* NaBiTi₂O₆ (space group No. 146), 4 GPa: DFT-LDA enthalpy difference with respect to the P4mm structure -26.94 meV per atom